Na4SnO3 (Cc, No. 9) (-1.6% (100) biaxial strain) was studied in GGA-PBEsol, where its hole mass (harmonic mean over directions) equals 1.936 m_e, its energy relative to the unstrained cell equals 2.061 meV/atom and its mean in-plane stress, positive in tension equals -1.160 GPa.
Within r2SCAN+rVV10, HfSnS3Se (P3m1, No. 156) (+2.4% uniaxial deformation along [1-100]) is found to have a hole mass (harmonic mean over directions) of 0.340 m_e.
Ga3B2N5 (I-4m2) was studied in GGA-PBEsol, where its hole mass (harmonic mean over directions) equals 0.515 m_e.
Ti2SnSiO8 (Pmmm, No. 47) (at 16 GPa) was studied in GLLB-SC, where its hole mass (harmonic mean over directions) equals 2.379 m_e.
RbY2CuS4 (Cmcm, No. 63) was studied in GGA-PBE, where its hole mass (harmonic mean over directions) equals 0.674 m_e.
Pb6SeS2Te3 (P31m, No. 157) was studied in PBE+rVV10L, where its hole mass (harmonic mean over directions) equals 0.518 m_e.
Within PBE+D4, Mg3Zn5S7Se (P3m1) is found to have a hole mass (harmonic mean over directions) of 0.447 m_e.
Within GGA-PBEsol, AgScO2 (I41/amd, No. 141) (remark: doubtful: the gap is so narrow that the bands may be inverted) is found to have a hole mass (harmonic mean over directions) of 1.246 m_e.
Within GGA-PBE, Sc2InN3 (Immm, No. 71) (-3% uniaxial deformation along [010]) is found to have a hole mass (harmonic mean over directions) of 0.497 m_e, an energy relative to the unstrained cell of 9.311 meV/atom and a uniaxial stress, positive in tension of -8.517 GPa.
Na3ClI2 (P-3m1) was studied in LDA, where its hole mass (harmonic mean over directions) equals 0.800 m_e, its shear modulus (Hill average) equals 12.80 GPa, its Young's modulus (Hill average) equals 32.87 GPa, its elastic constant C11 equals 41.70 GPa and its elastic constant C12 equals 15.96 GPa.
Ga3Al3As5Sb (Cm, No. 8) was studied in GGA-PBE, where its hole mass (harmonic mean over directions) equals 0.120 m_e.
Within GGA-PBE, Cu2InAlSe4 (P-3m1, No. 164) is found to have a hole mass (harmonic mean over directions) of 0.622 m_e.
β-GaAlO3 (C2/m) (+3% uniaxial strain along [010], other dimensions held) was studied in GGA-PBEsol, where its hole mass (harmonic mean over directions) equals 5.545 m_e.
Within r2SCAN+rVV10, GaNbC2 (P63mc, No. 186) is found to have a hole mass (harmonic mean over directions) of 0.731 m_e.
Within PW91, HfSiC2 (P63mc, No. 186) is found to have a hole mass (harmonic mean over directions) of 0.393 m_e.
HfO2 (P42/nmc) was studied in LDA (remark: doubtful), where its hole mass (harmonic mean over directions) equals 1.191 m_e.
ScIn2BN4 (P3m1, No. 156) was studied in r²SCAN, where its hole mass (harmonic mean over directions) equals 0.459 m_e.
Within GGA-PBEsol, BaCaSn2O6 (P4/mmm, No. 123) (remark: doubtful) is found to have a hole mass (harmonic mean over directions) of 1.023 m_e.
HfTi3O8 (C2/m) (-0.75% uniaxial strain along [001]) was studied in GFN1-xTB (tight binding), where its hole mass (harmonic mean over directions) equals 0.802 m_e, its energy relative to the unstrained cell equals 0.220 meV/atom and its uniaxial stress, positive in tension equals -0.944 GPa.
Within GGA-PBE, TiSn3O8 (Immm) is found to have a hole mass (harmonic mean over directions) of 1.635 m_e.
Within GGA-PBE, MoWSe4 (P-3m1) (+2.4% uniaxial strain along [11-20], other dimensions held) is found to have a hole mass (harmonic mean over directions) of 0.871 m_e.
In8HfSiO16 (P-1, No. 2) (at 6 GPa) was studied in TPSS (remark: doubtful), where its hole mass (harmonic mean over directions) equals 4.013 m_e.
A nanosheet of In3GaSe3S (strained +0.75% along both in-plane axes) was studied in MS2 (remark: doubtful), where its hole mass (harmonic mean over directions) equals 3.335 m_e.
In2BiSe4 (P4/nnc, No. 126) was studied in LDA, where its hole mass (harmonic mean over directions) equals 0.565 m_e.